First-principles data

crystal & symmetry & system & theory & remark & result & experiment \\
\hline
paramelaconite (Cu4O3) & - & neutral V_Cu defect (2-fold site), 28 atoms per supercell & DFT-PBE & - & N(E) within ~0.4 eV of EF 0.456 states/eV per atom; spin polarization ratio near the Fermi energy 5.19 %; largest atomic spin magnetic moment 0.414 μB & - \\
InGaNAs & P3m1 & (11-20) surface, 7.4 Å film & DFT-PBE & - & conduction band minimum below the vacuum level 4.38 eV & - \\
Ti2CoAl3 & P4mm & Zn substituting for Al (next to 8 Al, 1 Co and 4 Ti), 16.7% Zn & DFT-PBEsol & - & N(E) within ~0.4 eV of EF 0.736 states/eV per atom; spin polarization ratio near the Fermi energy -0.54 %; net μ_spin per cell 0.486 μB; largest atomic spin magnetic moment 0.294 μB & - \\
W3Ag & Pm-3m & (111) surface, 6.9 Å film & BLYP & - & work function 4.55 eV & - \\
B2 NiMn(110) surface & - & slab thickness = 6.1 Å & DFT-PBEsol & - & surface energy per unit area 2.07 J/m² & - \\
In2Al3Sb5 & Cm & neutral Sb_i defect, 30 atoms per supercell & DFT-PBE & - & theoretical HOMO-LUMO energy gap ΔEHL 0.000 eV & - \\
SiGe(100) surface & Imm2 & H-passivated thin film, t = 3.9 Å & HSE06@PBE & - & conduction band minimum below the vacuum level 2.55 eV & - \\
In2Al3P5 & Cm & neutral Al-on-In antisite (site 1 of 2), 30-atom cell, from the pure elements & PBE+D2 & doubtful: it includes the strain energy of another functional's geometry & formation energy -1.29 eV & - \\
orthorhombic GeS & Pnma & - & rev-vdW-DF2 & - & theoretical VBM–CBM gap 1.11 eV & band gap = 1.8 eV (orthorhombic) \\
CdHgZn3S5(11-20) surface & R3m & slab thickness = 3.9 Å & DFT-PBEsol & - & ionization potential (IP) 5.99 eV & - \\
ThCr2Si2-type YIr2Si2 & - & Ge_Si defect, 1 out of 10 & DFT-r2SCAN & - & lattice constant a 4.071 angstrom; cell parameter along the c axis 9.959 angstrom; average distance from the dopant site to its 5 nearest neighbors 2.467 angstrom; lattice volume change on a per-atom basis 0.680 % & - \\
orthorhombic ruthenium diboride(100) surface & - & slab thickness = 5.7 Å & DFT-PBE & - & N(E) within ~0.2 eV of EF 0.356 states/eV per atom & - \\
NbSSe & - & P substituting for Se in a sheet, 25% P & SCAN & - & N(E) within ~0.4 eV of EF 0.610 states/eV per atom & - \\
Bi3Te2Se & P3m1 & - & PBE+D3(BJ) & - & theoretical HOMO-LUMO energy gap ΔEHL 0.081 eV & - \\
W2MoS6 & Cm & two-dimensional crystal, 1-layer & SevenNet-l3i5+D3(BJ) (machine-learned potential) & - & energy of cleavage 0.55 J/m² & - \\
ScGaAl2O6 & R3 & neutral V_O defect (site 1 of 2), 40 atoms per supercell & DFT-HSE06 & - & theoretical HOMO-LUMO energy gap ΔEHL 3.272 eV & - \\
In3Al2As2Sb3 & Imm2 & (100) surface, 6.7 Å film & DFT-PBE & - & ionization potential (IP) 4.70 eV & - \\
Sb4Se3Te3 & P-1 & - & MACE-MPA-0+D3(BJ) (machine-learned potential) & - & lowest zone-centre optic mode frequency (negative when imaginary) 41.58 1/cm & - \\
SrAlSi & P-6m2 & Sb_Si defect, 1 out of 8 & DFT-PBEsol & - & substitutional energy 0.00 eV & - \\
TiNbO4(100) surface & I-4m2 & slab thickness = 5.9 Å & WC & - & magnetization M 0.05 μB per atom & - \\
NbNiSi(110) surface & F-43m & slab thickness = 6.0 Å & WC & - & N(E) within ~0.2 eV of EF 0.564 states/eV per atom & - \\
CrGaS2Br2 & Pmm2 & two-dimensional crystal, 1-layer & rev-vdW-DF2 & - & conduction band minimum below the vacuum level 5.59 eV & - \\
In2TeSe & Cm & two-dimensional crystal, 1-layer & r²SCAN+rVV10 & doubtful: it includes the strain energy of another functional's geometry & E_form -0.48 eV per atom & - \\
Si3C2Ge & Imm2 & (100) surface, 8.0 Å film & DFT-PBEsol & - & surface energy per unit area 1.61 J/m² & - \\